{"compound": "YGaAl2N4", "space_group": "Pm, #6", "method": "GW (G0W0@PBE)", "calculated Eg [eV]": 3.22}
{"compound": "MnZn", "space_group": "Pm-3m, #221", "system": "biaxial ε∥ = -1%, (110) plane", "method": "WC", "calculated Eg [eV]": 0.00}
{"compound": "MnFePtCo", "space_group": "Pmmm, #47", "system": "biaxial ε∥ = +1%, (100) plane", "method": "PBE", "calculated Eg [eV]": 0.00}
{"compound": "KLiTe2", "space_group": "P63/mmc", "method": "r2SCAN", "calculated Eg [eV]": 0.31}
{"compound": "Ba2LaTaO6", "space_group": "R-3, #148", "system": "biaxial ε∥ = +3%, (0001) plane", "method": "revPBE", "calculated Eg [eV]": 3.40}
{"compound": "TiRuIrAl", "space_group": "P4mm, #99", "system": "uniaxially strained by +2% along [110]", "method": "PBEsol", "calculated Eg [eV]": 0.00}
{"compound": "silicon carbide", "space_group": "F-43m, #216", "system": "same cell size and shape as GeC", "method": "GW (G0W0@LDA)", "calculated Eg [eV]": 2.23, "expt.": "unstrained SiC (cubic, F-43m): band gap = 2.39 eV (300 K)"}
{"compound": "Cu2InAlS4", "space_group": "P-3m1, #164", "method": "LDA+U", "calculated Eg [eV]": 1.17}
{"compound": "SnWO5", "space_group": "Pmc21, #26", "method": "PBEsol", "calculated Eg [eV]": 2.04}
{"compound": "LaAlSc2O6", "space_group": "P-3m1", "method": "MS2", "calculated Eg [eV]": 3.33}
{"compound": "Cu2WS2Se2", "space_group": "Fmm2, #42", "system": "uniaxially strained by +1.6% along [010]", "method": "r²SCAN+rVV10", "calculated Eg [eV]": 1.25}
{"compound": "BaCuP", "space_group": "P63/mmc, #194", "system": "same cell size and shape as SrCuP", "method": "PBEsol", "calculated Eg [eV]": 0.00}
{"compound": "wurtzite zinc sulfide", "method": "PW91", "calculated Eg [eV]": 2.04, "expt.": "band gap = 3.91 eV (2H, 2 K, gap at Gamma)"}
{"compound": "Na2Be3S4", "space_group": "P-6m2, #187", "system": "biaxial ε∥ = +1.2%, (0001) plane", "method": "rSCAN", "calculated Eg [eV]": 2.83}
{"compound": "TaSnPt2Te8", "space_group": "P2/m, #10", "system": "under biaxial strain of +1.5% in the (001) plane, other dimensions fixed", "method": "rev-vdW-DF2", "calculated Eg [eV]": 0.00}
{"compound": "Zn3S2Se", "space_group": "Cc", "system": "-0.8% uniaxial strain along [100]", "method": "WC", "calculated Eg [eV]": 2.23}
{"compound": "aluminum arsenate", "space_group": "I-4, #82", "system": "uniaxially strained by -2% along [001]", "method": "HSE06@PBE", "calculated Eg [eV]": 6.39}
{"compound": "aluminum niobate", "space_group": "P-4m2, #115", "system": "under an applied pressure of 8 GPa", "method": "GW (G0W0@PBE)", "calculated Eg [eV]": 3.58}
{"compound": "ZrPtSi", "space_group": "F-43m, #216", "system": "under biaxial strain of -1.5% in the (001) plane, other dimensions fixed", "method": "HSE03", "calculated Eg [eV]": 1.60}
{"compound": "BiVTe4", "space_group": "P-6m2", "method": "PBEsol", "calculated Eg [eV]": 0.00}
{"compound": "CoNiCu2", "space_group": "P4mm, #99", "method": "RPBE", "calculated Eg [eV]": 0.00}
{"compound": "ordered Sc0.5In0.5N", "space_group": "C2/m, #12", "system": "biaxial ε∥ = -1.5%, (001) plane", "method": "LDA", "calculated Eg [eV]": 1.35}
{"compound": "silver chloride", "space_group": "Pm-3m, #221", "method": "PBEsol", "calculated Eg [eV]": 0.45, "expt.": "AgCl (Fm-3m): band gap = 3.3 eV (approximate)"}
{"compound": "SrLa", "space_group": "Pm-3m, #221", "method": "PBEsol", "calculated Eg [eV]": 0.00}